Calculated properties

[HSE06 hybrid DFT] rhombohedral Ge2AlTaO6 [R-3m]: theoretical smallest direct gap = 3.268 eV, hole mass (harmonic mean over directions) = 0.688 m_e, shear modulus (Hill average) = 87.76 GPa, Young's modulus (Hill average) = 220.1 GPa, Poisson's ratio (Hill average) = 0.254, longitudinal speed of sound in a polycrystal = 6.506 km/s
[HSEsol] orthorhombic CdZn7Se2Te6 [Pmm2], -1.6% isotropic strain within the (010) plane: theoretical smallest direct gap = 1.753 eV
[WC] rhombohedral RbAlC2O6 [R-3]: theoretical smallest direct gap = 4.903 eV
[HSE12s] normal spinel MgAl2O4, uniaxially strained by +0.8% along [110]: theoretical smallest direct gap = 7.533 eV
[TASK] tetragonal Mg2SSe [P-4m2]: theoretical smallest direct gap = 5.005 eV
[HSE06 hybrid DFT] Ge3TiO8 [P2/m]: theoretical smallest direct gap = 3.078 eV
[SCAN0] tetragonal Mg2SnSiP4 [I-4]: theoretical smallest direct gap = 3.124 eV
[r2SCANh] orthorhombic CdMgS2 [Pmn21]: theoretical smallest direct gap = 3.102 eV